crystal	space group	observed	method	compression modulus [GPa]
TaRuCo	P63/mmc	-	PBEsol	283
monoclinic Ta3WAs4	C2	-	PET-OMAD-S (machine-learned potential)	188
MgCdZn2Se4	P3m1	-	PET-OMat-S+D3(BJ) (machine-learned potential)	54
IrAl7	Cmmm	-	PBEsol	120
hexagonal CaSc3	P-6m2	-	PBEsol	41
trigonal TaZrMoS6	P3m1	-	rVV10	51
monoclinic La2LuAlO6	P2_1/c	-	PBEsol	170
tetragonal Ba10MgCd	I4/mmm	-	PBEsol	10
Na2SrPbCl6	R3	-	PBEsol	22
cubic Sc3Ga	Pm-3m	-	PBEsol	69
YSc3C2Se2	P3m1	-	SevenNet-0 (machine-learned potential)	111
rhombohedral RuCo2Ni2	R-3m	-	MACE-MPA-0 (machine-learned potential)	219
tetragonal Li3AsO4	I-42m	-	PBEsol	69
monoclinic Sn2Pb2S2TeSe	Pm	-	LDA	36
WHfSi2	P21/m	-	PET-OMat-S (machine-learned potential)	183
monoclinic Ba3Sc2ZrS7O2	C2/m	-	MACE-MPA-0 (machine-learned potential)	61
triclinic Pt2Se2ClF3	P1	-	r2SCAN+rVV10	27
monoclinic Ca2NbO3	C2/m	-	PBEsol	164
trigonal Zr3TiIn2C2	P3m1	-	PBEsol	130
orthorhombic TaTi2Ni6Al3	Immm	-	PBEsol	188
Cd2Mg2SSe3	P3m1	-	PBEsol	52
hexagonal Y3PdAl3Si2	P-62m	-	PBEsol	102
tetragonal CrNi4	I4/m	-	MEAM (force field)	187
monoclinic Be2Zn4Se2Te3S	Cm	-	PBEsol	62
tetragonal NiCuGa2	I-4m2	-	HSE06	133
tetragonal Pd2Si	I4/mmm	-	PET-OMAD-S (machine-learned potential)	174
tetragonal Zr4V4SnGe3	I4mm	-	PET-MAD-S 1.6 (machine-learned potential)	132
cotunnite-type MgH2	-	MgH2 (PbO2 type): bulk modulus 44 GPa	PBEsol	66
rhombohedral CoPt2NiSi2	R3m	-	HSE06	210
K2CaTiS4	P2/m	-	PET-OMat-S (machine-learned potential)	43
orthorhombic SnSi5C6	C222	-	PET-OMAD-S (machine-learned potential)	199
SnPtO4	P2/m	-	PBEsol	194